| formula | system | functional | remark | result |
|---|---|---|---|---|
| S atom substituting the N of an N dangling bond with two Si back-bonds near the interface of Si3N4 with Si(001) | 4.1 Å into the amorphous Si3N4 from interface 2 | HISS | one site in one model; not checked against measurements | passivation reaction energy (negative if exothermic) exchanging atoms with orthorhombic S8 and N2 molecules (Fermi level at mid-gap of Si) 0.29 eV |
| S_N substitutional at an N dangling-bond site with two Si and one Ga neighbour, near a Si3N4/polar-face GaN interface | 1.4 Å into the amorphous Si3N4 from interface 1, the Ga face, (0001), of GaN against Si3N4 | r2SCAN meta-GGA | one site in one model; not checked against measurements | passivation reaction energy (negative if exothermic) exchanging atoms with orthorhombic S8 and N2 molecules (Fermi level at mid-gap of GaN) -0.78 eV |